At the r2SCAN+rVV10 on rev-vdW-DF2 geometries level, an ordered monolayer of the alkyne C12H5F17 (R-C≡CH → RCC* + ½ H2, R = 1H,1H,2H,2H-perfluorodecyl) on (111) face of bare platinum (3.75 molecules/nm², 1 per cell) (remark: not checked against measurements) shows a reaction energy per molecule (from the uncoated surface and the gas, negative if favourable) of -2.21 eV and a work function of the uncoated surface of 5.83 eV.
According to hybrid DFT (HSE06), Si on B's site next to a vacancy of N in h-BN (space group P63/mmc) (at the measured lattice, charge +1, spin 1/2, about C2 symmetry, nucleus: N with 2 B at 1.44 to 1.47 Å and 1 Si at 1.71 Å, 2.83 Å from the atom with the most spin, mean of 2 alike) has a principal ¹⁴N hyperfine value (smallest in size) of 4.19 MHz, a principal ¹⁴N hyperfine value (middle in size) of 4.50 MHz, a principal ¹⁴N hyperfine value (largest in size) of 8.88 MHz and a core-polarization part of the isotropic ¹⁴N hyperfine coupling of -1.14 MHz.
At the HSE06 (relaxed in HSE06) + transition-state theory with r2SCAN prefactors level, H_i defect in amorphous In-Hf-Zn oxide, cation ratio In:Hf:Zn = 3:1:2 (averaged across sites) (remark: a learned potential made the glass; not checked against measurements; leaves out hops that are too fast for the theory, which lowers the mean) shows a log10 of the lowest-barrier hop's rate per second (charge +1, the proton moves to another O, at 400 °C) of 8.5.
At the r2SCAN + T-matrix and Boltzmann transport level, a W-on-Si substitution in 3C-SiC (space group F-43m, #216) (1 × 10²⁰ cm⁻³ defects in the +1 charge state, 1 unpaired electron each, excluding scattering by free carriers) (remark: this method missed its lab check on dopants that give free carriers; the defect's scattering is probably a little low; leaves out scattering by the defect's spin or reorientation; the force constants are rough) shows a reduction of the lattice thermal conductivity at 300 K of 70 % and an added thermal resistivity at 300 K of 4.7 m K/kW.